First-principles data

With r²SCAN, we obtain for the (001) surface of Ti2AlSi3 (Amm2) a r2SCAN-calculated energy of nondissociative adsorption of H2 of -0.30 eV.